Calculated properties

clean TiN(100), reaction [C2H3O2]* + Ru(C6H6)(chd) → [C2H3O2]Ru(C6H6)* + chd (Ru(C6H6)(chd) = (benzene)(1,3-cyclohexadiene)ruthenium) at a full inhibitor layer of acetic acid (bound by AcOH → C2H3O2* + ½ H2; 5.6 per nm²), surface cell area 1.78 nm², p = 10 Pa by transition-state theory on rev-vdW-DF2//r²SCAN+rVV10 (remark: not checked against measurements; a higher saddle may lie on the way; a spectator ligand has slipped on or left its metal; from a constrained structure, not a true saddle; the constraint may raise the top; with estimated vibrations) → log10 of the net rate per site in s⁻¹ at 150 °C, ignoring competing reactions -50.6, log10 of the net rate per site in s⁻¹ at 250 °C, ignoring competing reactions -41.1, log10 of the net rate per site in s⁻¹ at 350 °C, ignoring competing reactions -34.7
overall reaction MoF5(g) + (5/2) CH3CH2OH(g) = Mo(s) + (5/2) CH3CHO(g) + 5 HF(g) by CCSD(T) with measured sublimation enthalpies → heat of reaction at 298 K (ΔH) 0.75 eV
clean ruthenium (0001) surface, reaction Ru(dmbd)(CO)3 → Ru(dmbd)(CO)2* + CO* (dissociative adsorption; dmbd = 2,3-dimethylbutadiene), 1.01 nm² surface cell by r²SCAN+rVV10 → ZPE contribution to the surface reaction barrier Ea, referenced to the adsorbed reactant -0.02 eV, zero-point vibrational energy (ZPVE) correction to the TS energy, relative to the separated reactants -0.05 eV, zero-point vibrational energy (ZPVE) correction to the adsorption energy of the reactant before it reacts -0.03 eV, ΔE_ZPE of the product state, referenced to the separated reactants -0.05 eV
pristine copper (111) substrate, Br atom (in Br2Sn; bonded to Sn, and to 3 Cu of the surface; one of 2 alike) of reacted SnBr4 (split into Br2Sn (on Cu) and 2 × Br (on Cu)), coverage 1.14 × 10¹⁴ cm⁻² by r²SCAN on r²SCAN+rVV10 geometries (remark: other products may be lower) → initial-state Bader charge of Br (no core hole) -0.48 e, Bader charge on Br in the core-hole state, including the charge of the hole 0.00 e, increase in the adsorbate's Bader electron population with the core hole (an overestimate of the charge transfer) 0.69
a-InGaZnO (In:Ga:Zn = 1:3:2), In atom (neighbours O at 2.05, 2.10 and 2.20 Å; H at 1.79 and 1.99 Å; nearest metal Zn at 3.08 Å; 1.58 Å from the defect) at an O vacancy holding two H (charge 0; as two H on metals; the missing O was bonded to 2 In, 1 Ga and 1 Zn; nearest metals In at 1.6 Å, Ga at 1.8 Å, Zn at 2.7 Å, In at 3.3 Å and Ga at 3.8 Å) by LAK ΔSCF on r²SCAN geometries (remark: not checked against measurements; a learned potential made the glass; the structure isn't a minimum in HSE06; includes a lasting rearrangement of the glass) → In 3d core-level binding energy shift relative to the In average in the defect-free film 0.22 eV
gas-phase electron-impact dissociative ionization GaH2(OH2) + e⁻ → H⁺ + GaH(OH2) + 2e⁻ by ωB97M-V//ωB97X-D3(BJ) (remark: not checked against measurements) → 0 K thermochemical limit for the reaction 15.19 eV
CH2CO adsorbed on Ni-terminated δ-Ni2Si(100) (axes b < a < c) by rev-vdW-DF2 (remark: this method missed its lab check) → energy of adsorption (negative = exothermic) -1.41 eV, formation energy taking CH4(g), H2O(g) and H2(g) as reference states 2.45 eV
AlN (P63mc), Si on N's site at the inversion domain boundary of the type IDB* on (10-10), charge -1 by r2SCAN meta-GGA (remark: not checked against measurements) → E_seg at the site nearest the fault plane, negative for binding 0.028 eV, minimum segregation energy among sites near the fault, negative if attractive -0.014 eV